First-principles data

When a V(Nb)[0] center in CaNb2Ir2 (I4/mmm, No. 139) (25-atom cell) is calculated with r2SCAN meta-GGA, the average nearest-neighbor outward relaxation at the defect site is 0.200 angstrom and the maximum host-atom displacement is 0.203 angstrom.
When MgZr9In2 (P4/mmm, No. 123) is calculated with DFT (PBEsol), the density of states within about 0.4 eV of the Fermi energy is 0.942 states/eV per atom.
When the (10-10) surface plane of UCoSn (P-62m, No. 189) (12.0 Å film) is calculated with DFT (PBEsol) (remark: doubtful: differences from other cells or methods may come from unequal k-meshes, smearings or other settings), the largest local magnetic moment (spin contribution) is 2.005 μ_B.
When Se substituting for Ag in α-AgGaO2 (R-3m) (1 in 7) is calculated with DFT (PBEsol) (remark: doubtful), the total spin magnetic moment of the cell is 0.220 μ_B and the largest local magnetic moment (spin contribution) is 0.040 μ_B.
When Li2CaHfF8 (I-4, No. 82) is calculated with DFT-LDA, the theoretical largest gap near EF is 6.920 eV and the theoretical ε(lowest unoccupied) − ε(highest occupied) is 6.920 eV.
We ran r2SCAN meta-GGA on Cu2NiPd4 (C2/m, No. 12) and found that its magnetic moment per atom is 0.23 μB/atom.
We ran r2SCAN meta-GGA on BaSrPt (F-43m) and found that its cell length a is 7.547 angstrom, its mass per unit volume is 6.489 g/cm3, its average nearest-neighbour interatomic distance is 3.268 angstrom and its shortest nearest-neighbor distance is 3.268 angstrom.
We ran r2SCAN meta-GGA on a (110) surface slab of Rb2MnCu2Te4 (about 8 Å thick (on the ordered crystal's own axes), with S for the outermost Te) and found that its theoretical band gap is 0.00 eV.